Calculations on a gadolinium-for-niobium substitution in cubic perovskite BaNbO3 (1/7 substitution) with HSE06 yield a DOS within ~0.4 eV of E_F of 0.162 states/eV per atom, a spin polarization near E_F of 7.98 %, a total magnetic moment per cell of 6.031 Bohr magnetons and a largest single-site spin moment (m_max) of 6.909 Bohr magnetons.